1. HgCdO2 (R-3m): DFT-HSE06 calculated energy gap 1.9 eV
2. Cs$_2$KAgO$_4$NF (P3), no spin: DFT-r2SCAN calculated energy gap 1.4 eV
3. WB$_2$O$_5$ (P2$_1$/c): DFT-HSE06 calculated energy gap 1.7 eV
4. DyMn8Si (Cmcm): DFT-r2SCAN (remark: 4f levels left out) calculated energy gap 0.0 eV
5. Mg2O(CN2) (P63/mmc): r²SCAN+rVV10 calculated energy gap 4.2 eV
6. boron sulfide (C2), start: HSE06: GW (G0W0@HSE06) calculated energy gap 4.8 eV [experimental value: B2S3 (phase not stated): band gap 3.7 eV]
7. zinc phosphate (P$\bar{1}$): DFT-r2SCAN calculated energy gap 3.9 eV
8. Au2Ir2Te5 (P21/m): r²SCAN+rVV10 calculated energy gap 0.0 eV
9. Cu$_2$Ni$_6$Co$_2$H$_5$ (Cmmm): DFT-r2SCAN calculated energy gap 0.0 eV
10. Co$_2$Ba$_2$O$_5$ (I4$_1$/amd): DFT-HSE06 calculated energy gap 3.1 eV
11. SnTa$_2$As$_3$ (Cm): r²SCAN+rVV10 calculated energy gap 0.0 eV
12. CrZn$_7$Li$_{12}$Si$_4$O$_{24}$ (Pm): DFT-HSE06 calculated energy gap 1.2 eV
13. zincblende magnesium oxide: DFT-r2SCAN calculated energy gap 4.3 eV [experimental value: MgO (Fm-3m): band gap 7.77 eV]
14. Al$_6$Ni$_4$MgSiO$_{16}$ (I$\bar{4}$2d): DFT-r2SCAN calculated energy gap 2.8 eV
15. WNF (Cm): DFT-r2SCAN calculated energy gap 0.0 eV
16. MgSr$_3$As$_6$O$_{18}$I$_2$ (R3): DFT-HSE06 calculated energy gap 3.6 eV
17. Al$_2$Fe$_3$Ag$_3$O$_3$F$_{12}$ (R32): DFT-HSE06 calculated energy gap 2.9 eV
18. MgCu$_2$GeSe$_4$ (Pc): DFT-HSE06 calculated energy gap 1.4 eV
19. PdNb$_2$Sc (P4mm): DFT-r2SCAN calculated energy gap 0.0 eV
20. MoIn$_3$O$_6$ (Ibca): r²SCAN+U calculated energy gap 0.8 eV
21. V$_2$GaInO$_6$ (Pnma): r²SCAN+U calculated energy gap 1.4 eV
22. RuCu$_2$O$_5$ (P$\bar{1}$): DFT-r2SCAN calculated energy gap 0.3 eV
23. OsTlO$_3$ (P6$_3$/mmc): DFT-r2SCAN calculated energy gap 0.9 eV
24. hafnium sesquioxide (P$\bar{4}$m2): DFT-HSE06 calculated energy gap 0.0 eV